DFT results

At the LDA level, a (001)-oriented rock-salt gallium telluride surface (space group Fm$\bar{3}$m) (14.5 Å slab) shows a DOS within ~0.2 eV of E$_{F}$ of 0.482 states/eV per atom.

At the BEEF-vdW level, the (110) surface of Ca3In3Sn2 (space group Cmcm) (8.7 Å film) shows a DOS within ~0.2 eV of E$_{F}$ of 0.679 states/eV per atom.

According to r²SCAN, a (001)-oriented Ge$_{2}$MnVZr$_{2}$ surface (space group P$\bar{4}$m2) (21.2 Å slab) (remark: doubtful) has a DOS within ~0.2 eV of E$_{F}$ of 0.547 states/eV per atom, a spin polarization ratio near the Fermi energy of 17.80 % and a largest atomic spin magnetic moment of 2.986 μB.

According to HSE06, the (110) surface of ScTi4Rh5 (space group P4/mmm) (8.4 Å film) has a DOS within ~0.2 eV of E$_{F}$ of 0.406 states/eV per atom.

According to LDA, a (110)-oriented CsCl-type uranium antimonide surface (10.4 Å slab) has a DOS within ~0.2 eV of E$_{F}$ of 3.342 states/eV per atom, a spin polarization ratio near the Fermi energy of 79.49 % and a largest atomic spin magnetic moment of 2.394 μB.

At the WC level, the (110) surface of FeSi2 (space group Fm-3m) (7.6 Å film) shows a DOS within ~0.2 eV of E$_{F}$ of 0.708 states/eV per atom.

At the HSE06 level, the (001) surface of TaPt4 (space group I4/m) (11.7 Å film) shows a DOS within ~0.2 eV of E$_{F}$ of 0.499 states/eV per atom.

At the r²SCAN level, the (110) surface of TiCoNiCu (space group P4mm) (4.2 Å film) shows a DOS within ~0.2 eV of E$_{F}$ of 0.710 states/eV per atom and a spin polarization ratio near the Fermi energy of -21.36 %.

At the vdW-DF3-opt2 level, MoV (space group Pm$\bar{3}$m) shows a DOS within ~0.2 eV of E$_{F}$ of 0.661 states/eV per atom, an average band velocity magnitude at E$_{F}$ of 6.915 10⁵ m/s, a Hill shear modulus of 74.88 GPa, an E$_{VRH}$ of 203.2 GPa, a stiffness matrix element C11 of 400.1 GPa and a stiffness matrix element C12 of 154.3 GPa.

According to PBEsol, a (11$\bar{2}$0)-oriented CN$_{2}$VW$_{2}$ surface (space group P$\bar{6}$m2) (4.3 Å slab) has a DOS within ~0.2 eV of E$_{F}$ of 0.826 states/eV per atom.

According to r²SCAN, a (0001)-oriented AgPd$_{2}$Sc$_{4}$ surface (space group R$\bar{3}$m) (22.2 Å slab) has a DOS within ~0.2 eV of E$_{F}$ of 0.842 states/eV per atom.

According to r²SCAN, a (110)-oriented NiY$_{2}$Zn surface (space group P4/mmm) (4.8 Å slab) has a DOS within ~0.2 eV of E$_{F}$ of 0.796 states/eV per atom.

At the LDA level, a film, in (100) orientation, of In$_{3}$Zn$_{2}$ (approximately 11 Å thick, with Ga on the outermost In sites) (remark: doubtful) shows a DOS within ~0.2 eV of E$_{F}$ of 0.464 states/eV per atom.

At the HSE06 level, a (110)-oriented GaInLaY surface (space group F$\bar{4}$3m) (7.9 Å slab) shows a DOS within ~0.2 eV of E$_{F}$ of 0.908 states/eV per atom.

At the HSE06 level, Ga$_{2}$MoTi$_{3}$ (space group P4/mmm) shows a DOS within ~0.2 eV of E$_{F}$ of 0.363 states/eV per atom.

At the WC level, a (0001)-oriented Cu$_{2}$Ir surface (space group P$\bar{3}$m1) (18.8 Å slab) shows a DOS within ~0.2 eV of E$_{F}$ of 0.714 states/eV per atom.

At the r²SCAN level, a (101)-oriented Al$_{2}$BaGe$_{2}$ surface (space group I4/mmm) (12.1 Å slab) shows a DOS within ~0.2 eV of E$_{F}$ of 0.252 states/eV per atom.

At the r²SCAN level, Cr$_{4}$V$_{3}$ (space group R3m) shows a DOS within ~0.2 eV of E$_{F}$ of 0.692 states/eV per atom.

According to HSE06, the (0001) surface of Fe3Ni (space group R-3m) (4.8 Å film) has a DOS within ~0.2 eV of E$_{F}$ of 0.292 states/eV per atom, a spin polarization ratio near the Fermi energy of 5.14 % and a largest atomic spin magnetic moment of 3.265 μB.

According to HSE06, a (10$\bar{1}$0)-oriented Pt$_{3}$W surface (space group P6$_{3}$/mmc) (9.5 Å slab) has a DOS within ~0.2 eV of E$_{F}$ of 0.422 states/eV per atom.

At the r²SCAN level, CuLi$_{2}$Sn$_{2}$ (space group I4$_{1}$/amd) shows a DOS within ~0.2 eV of E$_{F}$ of 0.261 states/eV per atom.

According to r2SCAN+rVV10, a (100)-oriented O$_{4}$TiV surface (space group Pmma) (7.6 Å slab) has a DOS within ~0.2 eV of E$_{F}$ of 0.152 states/eV per atom, a spin polarization ratio near the Fermi energy of 99.99 % and a largest atomic spin magnetic moment of 1.232 μB.

At the PBEsol level, a (110)-oriented BaSr$_{2}$Zn surface (space group P4/mmm) (5.6 Å slab) (remark: doubtful) shows a DOS within ~0.2 eV of E$_{F}$ of 1.222 states/eV per atom.

According to r2SCAN+SOC, a (110)-oriented Au$_{2}$HfZn surface (space group Fm$\bar{3}$m) (6.9 Å slab) has a DOS within ~0.2 eV of E$_{F}$ of 0.579 states/eV per atom.

According to HSE06, a (010)-oriented GeLa$_{3}$Pd$_{3}$ surface (space group Imm2) (8.6 Å slab) has a DOS within ~0.2 eV of E$_{F}$ of 0.569 states/eV per atom.

At the PBEsol level, MgZr$_{3}$ (space group R$\bar{3}$m) shows a DOS within ~0.2 eV of E$_{F}$ of 1.148 states/eV per atom, an average band velocity magnitude at E$_{F}$ of 3.662 10⁵ m/s, a Hill shear modulus of 29.36 GPa, an E$_{VRH}$ of 78.21 GPa, a stiffness matrix element C11 of 129.8 GPa and a stiffness matrix element C12 of 56.78 GPa.

According to r²SCAN, a (001)-oriented Mg$_{3}$Zr$_{4}$ surface (space group I4/mmm) (16.9 Å slab) has a DOS within ~0.2 eV of E$_{F}$ of 1.017 states/eV per atom.

According to PBEsol, a (110)-oriented Hf$_{3}$N$_{4}$Zr$_{2}$ surface (space group C2/m) (9.0 Å slab) has a DOS within ~0.2 eV of E$_{F}$ of 0.529 states/eV per atom.

According to BEEF-vdW, a (10-11) film of Sr4In2Ga (about 14 Å thick (on the ordered crystal's own axes)) has a DOS within ~0.2 eV of E$_{F}$ of 0.985 states/eV per atom.

At the r2SCAN+SOC level, a (101)-oriented surface of WGe$_{2}$ (tungsten digermanide) (space group I4/mmm) (6.1 Å slab) shows a DOS within ~0.2 eV of E$_{F}$ of 0.617 states/eV per atom.

According to r²SCAN, the (001) surface of YScIr (space group Pnma) (4.3 Å film) has a DOS within ~0.2 eV of E$_{F}$ of 0.697 states/eV per atom.

At the PBEsol level, a (001)-oriented AlY surface (space group Cmcm) (4.4 Å slab) shows a DOS within ~0.2 eV of E$_{F}$ of 1.225 states/eV per atom.